According to PBE0-D3(BJ), the gas-phase reaction Lu(OMe)3 → Lu(OMe)2 + OMe (remark: not checked against measurements) has a BDE_298 of 417.8 kJ/mol and a reaction entropy at 298 K and 1 bar of 141 J/(mol K).
According to HSE06 ΔSCF on r2SCAN+rVV10 geometries, a C atom (in a molecule with no bond to the surface; bonded to 3 H and N; one of 6 alike) of intact adsorbed HfCp(NMe2)3 on am-SiO2 with a surface concentration of 4.1 Si-CH3 moieties per nm² (θ = 0.69 nm⁻²) (remark: not checked against measurements; one small patch, and a learned potential made the glass) has a C 1s BE shift with respect to C attached to 3 H and one N in the free CpHf(NMe2)3 molecule of -1.02 eV.
At the a mean-field microkinetic model on RPBE//rev-vdW-DF2 (worse than guessing on published processes) level, thermal ALD of Al3Sc on Al/Sc-terminated Al3Sc(111) from Sc(N(CH3)2)3, then Al(C2H5)3 (doses: 10 Pa for 2 s then 100 Pa for 10 s, with 5 s purges) (remark: this model missed its lab check; growth from the precursor alone may be false; the model has no sink for the precursor's carbon, so any that stays limits growth; saturation is unsure, as dense layers rebuild the surface; no growth of Al3Sc; that may be false, as this functional puts deposition too far uphill) shows a net growth per cycle (GPC) of Al at 100 °C of 0.00 atoms/nm² and a net growth per cycle (GPC) of Sc at 100 °C of 0.00 atoms/nm².
According to ωB97M-V//ωB97X-D3(BJ), gas-phase TaF5(AsH3) fragmenting into TaF4(AsH3) and atomic fluorine (remark: not checked against measurements) has a ΔE_diss(0 K) of 6.13 eV.
At the harmonic transition-state theory on RPBE//rev-vdW-DF2 level, the conversion of adsorbed Al(C2H5)3Br and adsorbed TaBr4 into adsorbed Al(C2H5)2Br and adsorbed Ta(C2H5)Br4 on Al-terminated Al3Ta(110) (remark: the barrier may be too low, as DFT didn't follow the whole path) shows a log10 of the site-normalized forward rate constant in s⁻¹ at unit coverages, 200 °C of -11.5, a log10 of the site-normalized forward rate constant in s⁻¹ at unit coverages, 300 °C of -7.3, a log10 of the site-normalized forward rate constant in s⁻¹ at unit coverages, 400 °C of -4.4 and a log10 of the reverse rate constant in s⁻¹ at 300 °C, per site at unit coverages of 0.4.
According to r2SCAN+rVV10, Ga-doped polar orthorhombic ZrO2 (Pca2₁) with Ga on 6.25% of cation sites and charge-compensating vacancies on 1.56% of O sites ((001)-oriented film, ε = +2% (biaxial), one Zr30Ga2O63 special quasirandom structure, monodomain, x1 along the long cell axis, x3 along P referenced to fluorite) (remark: not checked against measurements) has a C44 of 69 GPa, a C55 of 41 GPa and a C66 of 74 GPa.
According to LDA, MgO in the rock-salt structure with Be occupying 2 of the 16 Mg sites in the cell (one quasi-random cell, (111) film clamped to the lattice of VN, space group P1, pseudocubic axes a ≤ b ≤ c) (remark: the same calculation in r2SCAN+rVV10 missed its lab check; r2SCAN+rVV10 missed a lab check of how strain shifts anatase's soft mode) has a soft-mode frequency ωs in the a direction of 393 cm-1, a soft-mode frequency along the b axis of 498 cm-1, a soft TO mode frequency for E ∥ c of 492 cm-1, a soft-mode share of the a-axis lattice permittivity of 0.15, a Δε_soft/ε_ion along b of 0.16 and a soft-mode fraction of the ionic dielectric tensor component ε_ion,cc of 0.11.
According to PBEsol ΔSCF on r2SCAN+rVV10 geometries, an N atom (in C6H19N3Sn; bonded to 2 C and Sn; one of 2 alike) of reacted Sn(NMe2)4 (split into C6H19N3Sn (with H from the slab, on Si) and C2H6N (on Si)) on Si(100)-2×1 surface saturated with H–Si–Si–OH dimers, all oriented the same way within a row (θ = 0.85 nm⁻²) (remark: its lab check passed, but had no case like this; other products may be lower) has a N 1s binding energy (referenced to the vacuum level of the adsorbate-free surface, calibrated to one measured line) of 402.85 eV.
At the rev-vdW-DF2//r2SCAN+rVV10 level, Hf(OEt)4 adsorbed on bare Cu2O(111) (not dissociated, surface concentration 0.81E14 cm-2) (remark: not checked against measurements; counts from the monomer, though the vapour can be largely dimers) shows an adsorption energy (negative if bound) of -3.21 eV.
At the r2SCAN level, an O atom (bonded to 2 Ga and 1 Zn; 2.89 Å from the defect) at an O vacancy holding one H (charge +1; as H on metal; the missing O was bonded to 2 Ga and 1 Zn; nearest metals Ga at 1.8 Å, Zn at 2.3 Å, Ga at 2.3 Å, Zn at 3.1 Å and Ga at 3.1 Å) in a-In–Ga–Zn–O with cation ratio In:Ga:Zn = 1:3:6 (remark: not checked against measurements; a learned potential made the glass; without the cell's charged background, about 0.2 eV higher per unit of positive charge; with the core hole its sign may differ) shows an initial-state O 1s core-level binding energy shift relative to the O average in the defect-free film of 0.14 eV and an O 1s binding energy shift without final-state effects, relative to the same atom in the absence of the defect of 0.10 eV.
At the rev-vdW-DF2 level, Mo(NH2)Cp2 adsorbed on Mo/N-terminated β-Mo2N(001) shows a length of the longest C-C bond within the adsorbed species of 1.50 angstrom, a longest C-H bond length in the adsorbate of 1.16 angstrom and a Mo–N bond length in the adsorbate of 2.16 angstrom.
At the r2SCAN+rVV10 level, the 180° domain wall on (10-10) in wurtzite Al0.630Sc0.370N (the zigzag inversion boundary IDB*, one random arrangement of 216 sites) shows an Al mean bond length (domain interior) of 1.911 angstrom, a Sc mean bond length (domain interior) of 2.087 angstrom, a mean bond length dav of Al in the domain-wall layer of 1.908 angstrom and a mean bond length dav of Sc in the domain-wall layer of 2.092 angstrom.
At the PBE0-D3(BJ) level, the gas-phase reaction OsCp2 → OsCp + Cp (remark: not checked against measurements) shows a BDE_298 of 644.0 kJ/mol and a reaction entropy at 298 K and 1 bar of 240 J/(mol K).
According to B3LYP-D4/C-PCM with no outer waters, Ge(C6H4O2)(OH)3⁻ (aq) (trigonal bipyramidal, singlet, ligand bound by 2 phenolic O; ligand, in any protonation state: catecholate) has a highest harmonic frequency of 3810 cm-1.
According to r2SCAN+rVV10//rev-vdW-DF2, the surface reaction NH3(ads) + Cl(ads) → NH2(ads) + HCl(ads) on Co/Si-terminated CoSi2(110) (remark: not checked against measurements) has a reaction energy E_rxn, non-interacting separate adsorbates of 0.87 eV.
At the LDA level, oxygen-deficient ferroelectric o-phase Hf0.25Zr0.75O2 (Pca2_1), uncompensated, O-site vacancy fraction 6.25% (fully relaxed, single Zr24Hf8O60 SQS) (remark: not checked against measurements) shows a Hill-averaged bulk modulus of 205 GPa and a shear modulus (Voigt–Reuss–Hill average) of 103 GPa.
According to LAK on r2SCAN geometries, a Zn atom (bonded to 3 O; 2.83 Å from the defect) at an O vacancy holding one H (charge -1; as H on metal; the missing O was bonded to 1 In and 3 Zn; nearest metals In at 1.9 Å, Zn at 1.9 Å, Zn at 2.3 Å, Zn at 2.4 Å and Zn at 3.6 Å) in amorphous indium zinc oxide with an atomic In:Zn ratio of 1:2 (remark: such values missed their lab check; a learned potential made the glass; it may ionize in a larger cell; metals trap two of the electrons, and in HSE06 such forms are almost never as stable as charge +1) has a C_Q (e²qQ/h) of ⁶⁷Zn of 46.6 MHz.
According to r2SCAN-D4/SMD//B3LYP-D4, the process Cl2 + GeH2(GeH3)2 → HCl + GeHCl(GeH3)2 in the aqueous phase (1 mol dm⁻³ in pure water, undissociated forms, no explicit solvent) (remark: checked against only a few measurements) has a reaction Gibbs energy ΔrG at 25 °C of -262.0 kJ/mol.
According to r2SCAN+rVV10, the reaction Si-O + H2O → Si-OH + H-O of one molecule with one Si-O bond in non-crystalline CaMgSi2O6 (at one 1.91 Å bond selected for low product energy, attacked Si coordinated by 5 O, leaving O by 2 Si and 1 Mg, its other bonds at 93° and 138° to the breaking bond) (remark: this method missed its lab check on reaction energies; a learned potential made the glass; other bonds change too; the search is unsure in glasses with a metal) has an energy change on reaction, starting from the free gas and the gas-free glass (negative when favoured) of -1.07 eV.
According to HISS, an O vacancy in monoclinic HfO2 in P2_1/c (O site, CN = 3 (Hf), d_avg = 2.08 Å, M = 0 μB (q = +2), 1 μB (q = +1)) (remark: such values missed their lab check) has a photoluminescence linewidth at 0 K for recombination of a conduction-band electron with the defect in charge state +2 of 0.52 eV.
At the transition-state theory on rev-vdW-DF2//r2SCAN+rVV10 level, H2 adsorbed on a full inhibitor layer of HCOOH (bound by HCOOH + OH* → CHO2* + H2O; 4.5 per nm²) on amorphous Al2O3 surface bearing 7.2 OH groups per nm² (lateral cell area 1.11 nm², under 10 Pa of gas) (remark: r2SCAN+rVV10 missed its lab check on layers' densities and losses; one patch of a glass that a learned potential made; the slab has a lower form) shows a log10 θ_mol,eq (fractional, non-reactive) at 250 °C of -7.7.
At the rev-vdW-DF2 level, the reaction SiBr3I* → SiBr3* + I* on Si-terminated TiSi(210) (axes b < c < a) (remark: it probably has a faster way to split; DFT didn't follow the whole path) shows a transition-state Si–I bond length for the bond being broken of 2.59 angstrom, a TS imaginary mode frequency with a frozen slab (absolute value) of 20 cm-1, a q_ads(TS), net Bader charge of -0.32 e and a change in forward activation energy on including zero-point energy of -0.02 eV.
According to B2GP-PLYP-D3(BJ)//ωB97X-D3(BJ), gaseous Ru(CO)⁻ (doublet, anion of: carbonylruthenium) (remark: spin-contaminated) has a quartet–doublet electronic energy gap (EQ − ED) of 0.48 eV.
According to optB88-vdW//r2SCAN+rVV10, the reaction MoF6 → MoF5* + F* at a full inhibitor layer of acetic acid (bound by AcOH → C2H3O2* + ½ H2; 7.4 per nm²) on clean tungsten (110) surface (supercell area of 1.48 nm²) (remark: not checked against measurements; a higher saddle may lie on the way; the inhibitors move aside, over an unknown barrier) has a transition-state energy referenced to the reactants at infinite separation of 2.23 eV and a transition-state energy difference between the inhibited and uninhibited surfaces (inhibited − uninhibited, each at its best site) of 4.93 eV.
At the PBEsol level, Ni substituting for Mo at the (112)[1-10] symmetric tilt grain boundary in C11b MoSi2 (one solute atom per 0.82 nm²) (remark: not checked against measurements) shows an E_seg at the most stable segregation site, relative to a substitutional site in bulk MoSi2 (negative if bound) of -0.62 eV.
According to LAK on r2SCAN geometries, an O atom (bonded to 2 In and 2 Ga; 3.97 Å from the defect) at interstitial H (charge +1; as a hydroxyl; nearest metals Ga at 2.4 Å, In at 2.5 Å, Zn at 2.8 Å, Ga at 2.9 Å and In at 3.4 Å) in amorphous In-Ga-Zn oxide (In:Ga:Zn = 2:2:1) (remark: such values missed their lab check; a learned potential made the glass) has a ¹⁷O C_Q of -1.31 MHz.
At the LAK on r2SCAN geometries level, an O atom (bonded to 2 In and 2 Ga; 2.82 Å from the defect) at an O vacancy holding two H (charge 0; as two H on metals; the missing O was bonded to 3 In and 1 Ga; nearest metals Ga at 1.9 Å, In at 2.2 Å, In at 2.3 Å, In at 2.5 Å and In at 3.4 Å) in amorphous indium gallium oxide with an atomic In:Ga ratio of 2:1 (remark: such values missed their lab check; a learned potential made the glass) shows a ¹⁷O C_Q of -2.27 MHz.
According to ωB97M-V/SMD//B3LYP-D4, the first transition state in the aqueous cleavage of the Si-N bond of Si(OH)3-N(SiH3)2 (a cluster model of silicon nitride) by acid hydrolysis with H3O⁺ (3 further explicit waters, etchant at 1 mol/L, associative path; at this point: Si-O forms) has a Si–N(leaving group) Wiberg bond index of 0.51, an intrinsic atomic orbital (IAO) charge on the Si center of 1.86 e, an IAO charge on the leaving N of -1.09 e and a Wiberg index of the developing Si···O bond of 0.18.
At the LAK on r2SCAN geometries level, an O atom (bonded to 1 In, 2 Ga and 1 Zn at 1.90 to 2.34 Å) in InGaZnO4 quenched into the amorphous state at 3 K ps⁻¹ (defect-free quenched configuration #7) (remark: such values missed their lab check; a learned potential made the glass) shows a ¹⁷O C_Q of -0.77 MHz.
According to r2SCAN, a substitutional Al impurity at the Zr site paired with an interstitial H atom in m-ZrO2 (charge -2, C1 symmetry, local vibrational mode: the 3rd highest of 3) has a harmonic vibrational frequency of 957 cm-1, a harmonic mode frequency ω (72-site supercell, Brillouin zone sampled at one point) of 961 cm-1 and an ω_harm (¹⁶O→¹⁸O, one O at 2.33 Å from defect H) of 952 cm-1.
According to RPBE on r2SCAN+rVV10 geometries, wurtzite AlN(0001) sandwiched between short-circuited B-terminated ZrB2(0001) electrodes (thickness = 8 cation planes, misfit strain applied to the AlB2-type ZrB2 electrodes, abrupt interfaces and a single domain assumed) (remark: not checked against measurements) has an Ez in the film (+z along the out-of-plane polarization) of 7.7 MV/cm.
According to transition-state theory on r2SCAN+rVV10 (no better than guessing on published processes), the initial uptake of MoCl5 after the inhibitor 3-hexyne (100 Pa; a full layer wherever it stays) on bare Ru(0001) vs. a-SiO2 (4.1 OH/nm²) (at 10 Pa precursor) (remark: this method missed its lab check on sticking probabilities; first steps on ideal surfaces, not a film's selectivity; one patch of a glass that a learned potential made; the limits are for a further step that takes 1 s or no time; the slab has a lower form; this approach missed its lab check on selectivity; uptake on Ru(0001) is rough; uptake on SiO2 may be too low) has a log10 uptake-rate ratio, Ru(0001) over SiO2, at 400 °C (lower bound) of -2.7, a log10 uptake-rate ratio, Ru(0001) over SiO2, at 550 °C (lower bound) of -4.7, an upper bound on log10 of the uptake-rate ratio, Ru(0001) to SiO2, at 400 °C of 1.8 and an upper bound on log10 of the uptake-rate ratio, Ru(0001) to SiO2, at 550 °C of 2.1.